DFT results

| Compound | Space group | System | lab value | Functional | Remark | Result |
|---|---|---|---|---|---|---|
| Mn2Co4SiGe | P4/mmm | under biaxial strain of +2% in the (001) plane, other dimensions fixed | - | PBEsol | - | DOS within ~0.2 eV of E_F 0.320 states/eV per atom; spin polarization P close to the Fermi level 98.18 %; largest atomic spin magnetic moment 3.088 Bohr magnetons; strain-induced change in total energy 13.09 meV per atom; average of the two in-plane principal stresses (tension taken as positive) 9.217 GPa |
| Ga2Si2S5O | Cm | - | - | PBEsol | - | conduction-band effective mass 0.53 m0 |
| Sr-Co-Pd-Al compound Sr2CoPd3Al4 | P-4m2 | in the Sr2CoPd3Ga4 lattice | - | PBEsol+SOC | - | net spin moment 0.03 μ_B/atom |
| hafnium tin selenide (HfSn4Se10) | P-3m1 | -1% (0001) biaxial strain | - | LDA | - | theoretical E_g 0.38 eV |
| Co-Pd-Pt-Ni compound Co4Pd4PtNi4 | I4/m | - | - | EAM (force field) | - | volume 12.6 Å3/atom |
| magnesium zinc tin oxide (MgZnSnO4) | Cm | - | - | WC | - | conduction-band effective mass 0.26 m0 |
| BaSrCrSnO6 | F-43m | -3% biaxial strain in the (001) plane | - | MS0 | - | largest atomic spin magnetic moment 1.855 Bohr magnetons |
| V-Au compound VAu | P4/mmm | +1.5% [001] uniaxial strain | - | PBEsol+SOC | - | DOS within ~0.2 eV of E_F 1.234 states/eV per atom; ⟨v_F⟩ 3.348 10⁵ m/s |
| TiMn2Mg | P4/mmm | - | - | rSCAN | doubtful | theoretical E_g 0.00 eV |
| Co-Pt-Fe compound CoPtFe6 | P-6m2 | - | - | PBEsol+DMFT | not the ground state | theoretical E_g 0.00 eV |
| RbNaBi2Ti4O12 | Amm2 | on the lattice of KNaBi2Ti4O12 | - | mBEEF | - | theoretical E_g 3.04 eV |
| cadmium platinum fluoride (CdPtF6) | P-31c | - | - | HSE06 | - | theoretical E_g 4.42 eV |
| Sc-Au-In compound Sc2AuIn8 | P4/mmm | - | - | MACE-MPA-0 (machine-learned potential) | - | lowest optical phonon frequency at Γ (imaginary shown as negative) 25.22 cm-1 |
| V5MoFe4 | P4/mmm | - | - | PBEsol | - | E_form -0.14 eV per atom |
| Ir-Co-Ni-Al compound IrCoNi4Al6 | I4mm | - | - | OFR2 | - | volume 11.9 Å3/atom |
| V-Pt compound V7Pt | I4/mmm | - | - | r2SCAN | - | volume 13.4 Å3/atom |
| Ba2GaO3Br | P4/nmm | at 3 GPa | - | r2SCAN | - | theoretical direct band gap 2.730 eV |
| Ga2As2Se3Te3 | P2/m | - | - | r2SCAN | - | DOS within ~0.2 eV of E_F 0.343 states/eV per atom |
| CdPbSeTe | P4/nmm | - | - | r2SCAN | - | E_form -0.50 eV per atom |
| SiC | P-4m2 | - | - | MS-B86bl | - | DOS within ~0.2 eV of E_F 0.204 states/eV per atom |
| SrMg5Ga2 | Immm | - | - | r2SCAN | - | DOS within ~0.2 eV of E_F 0.360 states/eV per atom |
| C6F6 | P2_1/c | - | - | LDA | - | theoretical direct band gap 3.836 eV |
| scandium manganese sulfide (ScMn3S4) | R-3m | - | - | PBEsol | - | volume 16.3 Å3/atom |
| wurtzite ZnTe | - | -1.5% (11-20) biaxial strain | unstrained ZnTe (F-43m): hole mass 0.65 m_e (298 K) | AM05 | - | hole eff. mass (directional harmonic avg.) 0.236 m0 |